1. zinc blende gallium arsenide, defect pair of a beryllium-on-gallium substitution and antisite gallium on the arsenic sublattice, charge -1, C3v symmetry: PBEsol at r2SCAN's lattice Be–As separation averaged over 3 neighbours of the defect's beryllium atom (64-site supercell, single-k-point sampling) 2.217 Å